Computed values

cubic Ca6HfO8 (space group No. 225) by HSE → formation energy from the elements -3.15 eV per atom
zeta′-Au5Sn by r2SCAN+rVV10 → formation energy from the elements -0.02 eV per atom [experiment: formation enthalpy = -34.8 kJ/mol (ζ′, hcp)]
ZrTi2 (space group P6/mmm) by DFT-LDA → formation energy from the elements 0.05 eV per atom
cubic Gd3TlO (space group No. 221) by r²SCAN → formation energy from the elements -1.46 eV per atom